{"formula": "LaIrAl11", "sg": "C2/m", "xc": "r2SCAN meta-GGA", "resistivity–mean free path product along the worst axis [×10⁻¹⁶ Ω m²]": 18.6}
{"formula": "MoPt2-type Ni2Cr", "xc": "r2SCAN meta-GGA", "resistivity–mean free path product along the worst axis [×10⁻¹⁶ Ω m²]": 16.1}
{"formula": "GaAgCa2N", "sg": "P2_1/m", "xc": "r2SCAN meta-GGA", "resistivity–mean free path product along the worst axis [×10⁻¹⁶ Ω m²]": 49.8}
{"formula": "YNiAl3", "sg": "Pnma", "xc": "r2SCAN meta-GGA", "resistivity–mean free path product along the worst axis [×10⁻¹⁶ Ω m²]": 46.1}